V_O + N near the interface of a-Al2O3 on a-InGa3Zn2O8, depth in a-InGa3Zn2O8 = 0.8 Å, relative to interface 2 by DFT-HSE06 (remark: one site in one model; one charge is only metastable; the glass itself may hold the carrier; the passivant doesn't stay bonded at the defect; a lower electronic state wasn't relaxed; includes a wider rearrangement of the stack; an unsure charge correction; this method missed its lab check) -> transition level above valence band of amorphous InGa3Zn2O8 (+4/+3) 3.00 eV
ordered Ga0.5Al0.5Sb (#115), scandium dopant on an aluminum site, chemically ordered alloy by r2SCAN+rVV10 -> Bader charge of the Sc atom (defect charge 0) 1.58 e
amorphous oxide of Ga and Zn in the atomic ratio 1:1, O atom (bonded to 1 Ga and 3 Zn; 2.73 Å from the defect) (the higher in coupling of 2 such) at an O vacancy (charge +2; the missing O was bonded to 2 Ga and 2 Zn; nearest metals Ga at 1.8 Å, Ga at 2.0 Å, Zn at 2.1 Å, Zn at 2.6 Å and Zn at 3.4 Å) by HSE06 on r2SCAN geometries (remark: such values missed their lab check; a learned potential made the glass) -> quadrupole coupling C_Q of ¹⁷O -2.72 MHz
reaction H2* + F* → HF* + H* on Ru/Si-terminated CsCl-type RuSi(110) precovered with 15.4 F per nm², supercell area of 0.97 nm² by RPBE//rev-vdW-DF2 (remark: the layer has a lower arrangement that the search missed; the surface itself rearranges; the layer rearranges into a lower form than its reference; the search may have missed a lower arrangement of the layer; may include a further rebuilding of the surface; the layer is metastable) -> energy of the transition state less that on the clean surface, both relative to the gas 1.15 eV
loss of adsorbed cyclo[CH2CH2CHCHCH2CHCHCH] from adsorbed Ir(cyclo[CH2CH2CHCHCH2CHCHCH])(MeCp), leaving adsorbed Ir(MeCp), on Ir(100) by harmonic transition-state theory on optB88-vdW//rev-vdW-DF2 (remark: the same calculation in rev-vdW-DF2 missed its lab check on barriers; an adsorbate's ring lies on the surface, and has nearly left its metal; close to its periodic image, so may depend on the cell's size; DFT didn't follow the whole path) -> log10 of the forward rate constant in s⁻¹ (200 °C) 1.7, log10 of the forward rate constant in s⁻¹ (300 °C) 3.6, log10 of the forward rate constant in s⁻¹ (400 °C) 5.0
N diffusion along the Σ5 (210)[001] symmetric tilt grain boundary in fcc Au by DFT-r2SCAN (remark: this method missed its lab check) -> migration barrier of the interstitial N (along [001]) 0.52 eV
amorphous oxide of Ga and Zn in the atomic ratio 1:5, Zn atom (bonded to 4 O at 1.92 to 2.07 Å) (the lower in coupling of 2 such), non-defective cell, melt-quench realization 5 by HSE06 on r2SCAN geometries (remark: such values missed their lab check; a learned potential made the glass) -> quadrupole coupling C_Q of ⁶⁷Zn 17.3 MHz
ordered Hf0.5Zr0.5O2 (#7), lanthanum dopant on a hafnium site paired with the hydrogen interstitial, polar orthorhombic phase, Hf and Zr in alternate (001) planes, charge +1, spin 1/2, about C1 symmetry, nucleus: La with 8 O at 2.30 to 2.94 Å and 1 H at 2.92 Å, part of the defect, 2.31 Å from the atom with the most spin by r2SCAN on HSE06 geometries (remark: a lower, rearranged state exists; the isotropic part lacks core polarization) -> isotropic ¹³⁹La hyperfine coupling a 137 MHz, axial ¹³⁹La hyperfine coupling b (A∥ = a + 2b) 51.3 MHz
amorphous oxide of In and Ga in the atomic ratio 3:1, H atom (of a hydroxyl; nearest O at 0.977 and 1.97 Å; its O has In at 2.24 Å (which has 6 O), In at 2.40 Å (6 O), In at 2.47 Å (6 O)) at interstitial H (charge +1; as a hydroxyl; nearest metals In at 2.4 Å, In at 2.6 Å, In at 2.6 Å, In at 2.8 Å and In at 2.9 Å) by LAK on r2SCAN geometries (remark: such values missed their lab check, which had only other elements; a learned potential made the glass) -> quadrupole coupling C_Q of ²H 0.258 MHz, field-gradient asymmetry η 0.04
germanium (Ge) (#227), ordered alloy with Se on 1 of 16 Ge sites, neutral Ge15Se supercell, space group F-43m, uniaxial tension along [111], all other stress components relaxed by DFT-r2SCAN -> transverse strain (along [1-10], at 15% tensile strain) -2.3 %, transverse strain (along [1-10], at 16.2% tensile strain) -2.4 %, transverse strain (along [1-10], at 17.5% tensile strain) -2.5 %, transverse strain (along [1-10], at 20% tensile strain) -2.6 %, transverse strain (along [1-10], at 22.5% tensile strain) -2.7 %
GeAsSe (#52), tellurium dopant on a selenium site by r2SCAN+rVV10 -> distance from the Te atom to its nearest neighbour, Ge (charge 0) 2.55 Å, displacement of the Te atom from the lattice site (charge 0) 0.17 Å
F-43m BP with [Si_P] = 1.3×10²¹ cm⁻³ (3.12% of P sites), non-SOC calculation, ordered array of neutral impurities, host at its undoped r2SCAN lattice constants by HSE06 on r2SCAN geometries (remark: not checked against measurements) -> Fermi level below the valence band edge 0.341 eV, Fermi level below the conduction band edge 2.170 eV
TiN(111) slab capped by a complete layer of NH in place of the next N plane, F atom (bonded to C; one of 6 alike) of intact adsorbed hexafluoroacetylacetone (enol), adsorbate coverage of 1.08 per nm² by r2SCAN on r2SCAN+rVV10 geometries (remark: an idealized termination; a bond of the surface opens) -> Bader charge of F (ground state) -0.67 e, Bader charge of F (with the core hole, counting its charge) 0.04 e, adsorbate's gain of Bader electrons with the core hole (which overstates the charge transfer) 0.40, range of the initial-state F 1s shifts over the like atoms (highest less lowest) 0.60 eV
In-Ga-Zn oxide (amorphous, 1:4:1 metal atomic ratio), Ga atom (bonded to 4 O; 2.53 Å from the defect) at interstitial H (charge -1; as H on metal; nearest metals Ga at 1.7 Å, Zn at 1.9 Å, Ga at 2.5 Å, Ga at 2.6 Å and Ga at 3.2 Å) by LAK on r2SCAN geometries (remark: such values missed their lab check; a learned potential made the glass; usually not the lowest form at this charge) -> quadrupole coupling C_Q of ⁷¹Ga -24.3 MHz
bare cobalt (0001) substrate, band of the C-H stretch of CH bonded to two C (2 modes per cell) at the reacting site after the step aniline → NHPh* + H* (aniline dissociates at a bond to H), 0.8 nm² surface cell by r2SCAN+rVV10 (remark: such values missed their lab check in r2SCAN+rVV10; the product may have lower forms) -> harmonic wavenumber of the band's lowest mode 3056 cm-1, harmonic wavenumber of the band's highest mode 3082 cm-1
trigonal yttrium oxyfluoride, palladium interstitial by DFT-HSE06 (remark: a lower state may be missing; less sure for a partly filled d or f shell; the host's gap may be too narrow; this method missed its lab check) -> transition level above valence band (+2/+1) 2.12 eV, transition level below conduction band (+2/+1) 4.52 eV, transition level above valence band (+1/0) 3.31 eV, transition level below conduction band (+1/0) 3.33 eV, transition level above valence band (0/-2) 5.72 eV, transition level below conduction band (0/-2) 0.91 eV
gas-phase dissociative ionization e⁻ + SeMePh → SePh⁺ + CH3 + 2 e⁻ by ωB97M-V//ωB97X-D3(BJ) (remark: not checked against measurements) -> thermochemical threshold energy at 0 K 10.72 eV
wurtzite gallium nitride, manganese dopant on a gallium site paired with a scandium dopant on a gallium site, charge 0, spin 2, about Cs symmetry, nucleus: Ga with 4 N at 1.94 to 1.96 Å, 3.12 Å from the atom with the most spin, mean of 2 alike by r2SCAN on HSE06 geometries -> quadrupole coupling eQVzz/h of ⁶⁹Ga 5.69 MHz, net spin on the atom (in its Voronoi cell) 0.004 electrons
the reactant complex of the gas-phase ligand exchange ReF6 + Al(C2H5)3 → Re(C2H5)F5 + Al(C2H5)2F, doublet by ωB97X-D3(BJ) -> Re-F distance (bond that the reaction breaks) 1.88 Å, Re-F Mayer bond order (bond that the reaction breaks) 0.82, Al-C distance (bond that the reaction breaks) 1.97 Å, Al-C Mayer bond order (bond that the reaction breaks) 1.02, Re-C distance (bond that the reaction forms) 4.13 Å, Re-C Mayer bond order (bond that the reaction forms) 0.00
alpha-alumina (#167), calcium dopant on an aluminum site paired with a germanium dopant on an aluminum site, +1 charge state, S = 1/2, symmetry close to C1 by DD-PBE0 on HSE06 geometries -> net spin on all the Al atoms -0.02 electrons, net spin on all the Ca atoms 0.01 electrons, net spin on all the Ge atoms 0.00 electrons, net spin on all the O atoms 1.00 electrons
4H-SiC (P63mc), interstitial Au, 4H polytype, charge 0, spin 1/2, about C1 symmetry, nucleus: C with 4 Si at 1.83 to 1.90 Å, 1.83 Å from the atom with the most spin by r2SCAN on HSE06 geometries (remark: this charge is never the stable one) -> net spin on the atom (in its Voronoi cell) 0.045 electrons
c-silicon, bismuth at a substitutional site paired with the carbon interstitial, μ_tot(q = +1) = 0 μB, μ_tot(q = 0) = 1 μB, q = 0 in a metastable atomic configuration by DFT-r2SCAN (remark: other motions may carry the capture; such barriers missed their lab check, and real ones can be far lower) -> Marcus capture barrier (electron capture at charge +1) 0.21 eV
gaseous CrOF4, name: tetrafluorooxochromium by binary-encounter-Bethe (BEB) theory on G0W0 levels//ωB97X-D3(BJ) (remark: not checked against measurements) -> electron-impact ionization rate coefficient (Maxwellian electrons, kT = 2 eV) 2.2e-17 m³/s, electron-impact ionization rate coefficient (Maxwellian electrons, kT = 3 eV) 4e-16 m³/s, electron-impact ionization rate coefficient (Maxwellian electrons, kT = 5 eV) 4.7e-15 m³/s, electron-impact ionization rate coefficient (Maxwellian electrons, kT = 10 eV) 3.8e-14 m³/s
alpha-quartz silica, sulfur dopant on an oxygen site paired with the oxygen vacancy, charge +1, spin 1/2, about C1 symmetry, nucleus: Si with 2 O at 1.61 to 1.63 Å and 1 S at 2.10 Å, with the most spin by DFT-HSE06 (remark: this charge is never the stable one) -> net spin on the atom (in its Voronoi cell) 0.663 electrons, net s spin on the atom (in its PAW sphere) 0.112 electrons, net p spin on the atom (in its PAW sphere) 0.164 electrons, net d spin on the atom (in its PAW sphere) 0.013 electrons